DFT results

[RPBE ΔSCF on r2SCAN+rVV10 geometries] clean C54 TiSi2(001) surface, surface Ti atom (bonded to 7 Si, and to O and C of the adsorbate; level with the adsorbate-free surface's top heavy atom) beside intact adsorbed COS, areal coverage of 0.64 per square nanometer (remark: its lab check passed, but had no case like this; the thin slab distorts; the surface is metastable, as it has a lower form; partly dissociated, with a bond stretched by over 18%; its calibration, in a metal, may not carry over): Ti 2p3/2 core-level binding energy relative to E_F (calibrated against one experimental peak) = 454.01 eV
[PBEsol ΔSCF on r2SCAN geometries] metal-insulator-metal stack (monoclinic HfO2(001), Ti3AlC(001) electrodes), Ti atom (bonded to 1 N at 2.08 Å, 1 O at 2.47 Å and 4 Al at 2.73 to 3.03 Å; bonded to the added N; in the electrode's outer plane) at N on C's site (2.1 Å into the electrode from the electrode's outer plane) in a stack (remark: atoms' shifts narrowly missed their lab check; one small model of the interface; the stack's own moments are left out): Ti 2p3/2 BE (vs. E_F, calibrated to one measured line) = 454.78 eV, E_B(Ti 2p) − mean E_B(Ti 2p, defect-free electrode interior) = 0.20 eV, Ti 2p ΔBE (initial-state part, ref. mean BE inside the electrode without the defect) = 0.48 eV, final-state contribution to the Ti 2p core-level shift relative to the mean line inside the electrode without the defect = -0.28 eV
[r2SCAN ΔSCF on r2SCAN+rVV10 geometries] bare (111)-oriented copper surface, Ti atom (in C4H12N2Ti; bonded to 2 N, and to 4 Cu of the surface) of the adsorbed product of the step Ti(NMe2)3* → Ti(NMe2)2* + NMe2* (earlier: Ti(NMe2)4 dissociates at its bond to NMe2), areal coverage of 1.14 per square nanometer (remark: its lab check passed, but had no case like this; its calibration, in a metal, may not carry over; the product may have lower forms; less sure for a transition metal in a compound): Ti 2p3/2 core-level binding energy relative to E_F (calibrated against one experimental peak) = 454.77 eV
[PBEsol ΔSCF on r2SCAN+rVV10 geometries] hydroxylated anatase TiO2(001), with 4.7 terminal OH per nm², surface Ti atom (bonded to 6 O; 1.5 Å below the adsorbate-free surface's top heavy atom) beside intact adsorbed SiH2Cl2, coverage 0.78 per nm² (remark: its lab check passed, but had no case like this; the real surface's full reconstruction is left out; partly dissociated, with a bond stretched by over 18%; its calibration, in a metal, may not carry over; less sure for a transition metal in a compound): Ti 2p3/2 binding energy (referenced to the vacuum level of the adsorbate-free surface, calibrated to one measured line) = 462.90 eV
[PBEsol ΔSCF on r2SCAN+rVV10 geometries] pristine TiN (100) facet, surface Ti atom (bonded to 5 N, and to Si of the adsorbate; 0.1 Å below the adsorbate-free surface's top heavy atom) beside intact adsorbed SiI4, areal coverage of 0.86 per square nanometer (remark: its lab check passed, but had no case like this; partly dissociated, with a bond stretched by over 18%; its calibration, in a metal, may not carry over; at best metastable, as a reacted form is lower): Ti 2p3/2 core-level binding energy relative to E_F (calibrated against one experimental peak) = 454.61 eV
[PBEsol ΔSCF on r2SCAN geometries] TiN(111)–orthorhombic Hf0.5Zr0.5O2–TiN(111) sandwich structure with its oxygen content raised by 5.6 atoms/nm², Ti atom (bonded to 2 N at 2.07 Å, 3 O at 2.07 to 2.29 Å and 1 F at 2.22 Å; bonded to the added F; in the electrode's outer plane that the polarization points towards) at F on N's site (1.0 Å into the electrode from the electrode's outer plane that the polarization points towards) in a stack (remark: atoms' shifts narrowly missed their lab check; one small model of the interface; the oxide has a head-to-head domain wall): Ti 2p3/2 BE (vs. E_F, calibrated to one measured line) = 455.18 eV, E_B(Ti 2p) − mean E_B(Ti 2p, defect-free electrode interior) = -0.41 eV, Ti 2p ΔBE (initial-state part, ref. mean BE inside the electrode without the defect) = -0.15 eV, final-state contribution to the Ti 2p core-level shift relative to the mean line inside the electrode without the defect = -0.26 eV
[r2SCAN ΔSCF on r2SCAN+rVV10 geometries] bare (0001)-oriented titanium surface, surface Ti atom (bonded to 9 Ti, and to N of the adsorbate; level with the adsorbate-free surface's top heavy atom) beside the adsorbed product of the step N2H4 → NHNH2* + H* (N2H4 dissociates at a bond to H), areal coverage of 0.84 per square nanometer (remark: its lab check passed, but had no case like this; the product may have lower forms): Ti 2p3/2 core-level binding energy relative to E_F (calibrated against one experimental peak) = 453.77 eV, Ti 2p3/2 core-level shift with respect to the substrate line = 0.04 eV, Ti 2p3/2 initial-state shift vs. the substrate line = 0.16 eV, screening component of the substrate-referenced titanium 2p3/2 binding-energy shift = -0.12 eV
[r2SCAN ΔSCF on r2SCAN+rVV10 geometries] (2×2)-O_hcp/Ru(0001) at θ_O = 0.25, Ti atom (bonded to 4 Br, and to O and 2 Ru of the surface) of intact adsorbed TiBr4, areal coverage of 0.99 per square nanometer (remark: its lab check passed, but had no case like this; partly dissociated, with a bond stretched by over 18%; its calibration, in a metal, may not carry over; at best metastable, as a reacted form is lower; a bond of the surface opens; less sure for a transition metal in a compound): Ti 2p3/2 core-level binding energy relative to E_F (calibrated against one experimental peak) = 455.30 eV